DFT results

Task: estimate the r2SCAN meta-GGA result for a freestanding 0.77-nm-thick (010)-oriented thin film of RhSi (space group #62) (number of atomic layers: 5, T: 300 K, transport axis: [100]) (remark: not checked against measurements; magnetic here, unlike the bulk, perhaps spuriously; functionals differ widely on its moments).
Answer: width-normalized ballistic conductance at ΔE_F = -0.2 eV 3.23 G₀/nm, width-normalized ballistic conductance at ΔE_F = -0.1 eV 2.88 G₀/nm, width-normalized ballistic conductance at ΔE_F = +0.1 eV 3.62 G₀/nm and width-normalized ballistic conductance at ΔE_F = +0.2 eV 3.74 G₀/nm

Task: estimate the DD-r²SCAN result for a nearest-neighbor Sn(Ga)–V(Ga) pair in ZnGaInO₄ (space group #10) (ordered-cation model, N↑ − N↓ equivalent to 1 μB at q = -1 and 0 μB at q = -2) (remark: one charge is never the lowest (negative U)).
Answer: (-/2-) double acceptor level above the valence band 1.96 eV and (-/2-) double acceptor level below the conduction band 2.12 eV

Task: estimate the r2SCAN meta-GGA result for P bound to the N vacancy in ZrN (space group #225) (P in 6-fold Zr coordination).
Answer: ħω_min of the three P normal modes (frozen host) 58 meV, intermediate ħω of the three localized P modes in a rigid host lattice 58 meV and highest vibrational mode energy ħω of P (host atoms fixed) 58 meV

Task: estimate the PBEsol ΔSCF on r²SCAN geometries result for a W atom (bonded to 1 O at 2.06 Å and 10 W at 2.69 to 3.25 Å; bonded to the added O; 4.4 Å into the electrode from the electrode's other outer plane) at interstitial O (3.3 Å into the electrode from the electrode's outer plane) in a stack of W(110)/a-Al₂O₃/W(110) (+6.2 O/nm²) (remark: atoms' shifts narrowly missed their lab check; one small model of the interface; the stack has a lower, rebuilt form).
Answer: W 4f7/2 core-electron binding energy (CEBE) from the Fermi level, with one-line calibration to experiment 31.34 eV, W 4f binding energy shift with respect to the average peak position within the electrode without the defect 0.18 eV, W 4f core-level shift in the initial-state approximation, relative to the average for atoms inside the electrode in the absence of the defect 0.28 eV and final-state (FS) part of the tungsten 4f photoemission shift from the average line inside the electrode before the defect is introduced -0.10 eV

Q: What does RPBE//rev-vdW-DF2 give for the reaction AlHCl* → AlCl* + H* on Al-terminated NiAl(100) (remark: this method puts whole depositions too far uphill)?
A: The reaction energy for separately adsorbed reactants and products is -0.36 eV.

Task: estimate the HSE06 ΔSCF on r²SCAN+rVV10 geometries result for a surface O atom (bonded to Ti; accepting an H bond from N, accepting an H bond from O; 0.2 Å below the adsorbate-free surface's top heavy atom) beside the adsorbed product of the step (O)2Ti(NMe2)2* + H2O → (O)2Ti(NMe2)(OH)* + HNMe2 (earlier: Ti(NMe2)4 binds at O-H and loses NMe2 as HNMe2, then the grafted group loses NMe2 as HNMe2 to another O-H) on hydroxylated anatase TiO2(001), with 4.7 terminal OH per nm² (coverage 0.78 per nm²) (remark: its lab check passed, but had no case like this; the real surface's full reconstruction is left out; one NMe2 had taken a further hydrogen beforehand, which the equation doesn't show; the product may have lower forms).
Answer: O 1s BE (vs. E_vac of the adsorbate-free surface, one-point calibration to experiment) 535.08 eV and binding energy offset of the oxygen 1s photoemission peak from the substrate's own peak -0.67 eV

Q: What does r²SCAN ΔSCF on HSE06 geometries give for an In atom (bonded to 4 O at 2.15 to 2.28 Å; 1.9 Å from the defect's centre; 4.1 Å into the amorphous InGaZn4O7 from the interface) at an O vacancy (charge 0; 5.5 Å into the amorphous InGaZn4O7 from the interface) in a stack of HfO₂ on InGaZn₄O₇ (both amorphous) (remark: atoms' shifts narrowly missed their lab check; one small model of the interface)?
A: The E_B − ⟨E_B⟩ for In 3d (average taken inside the amorphous InGaZn₄O₇ without the defect) is -0.04 eV.

Q: What does r²SCAN on HSE06 geometries give for vanadium (V, which isn't a vacancy) on B's site in BN (space group F-43m) (charge 0, spin 1, about Td symmetry, nucleus: B with 4 N at 1.52 to 1.58 Å, 2.61 Å from the atom with the most spin, mean of 12 alike)?
A: The ¹¹B quadrupolar coupling constant C_Q is 0.35 MHz and the site spin magnetisation (Voronoi-cell integration) is 0.011 electrons.